Computed values

| formula | space group | system | method | remark | calculated smallest direct gap [eV] |
|---|---|---|---|---|---|
| trigonal InSbSSe2 | P3m1, trigonal | isolated sheet, 3 layers | rVV10 | doubtful: the gap is so narrow that the bands may be crossed or inverted | 0.465 |
| orthorhombic MgHgZnS3 | Imm2, orthorhombic | (010) surface, 4.0 Å film | HSEsol | - | 2.950 |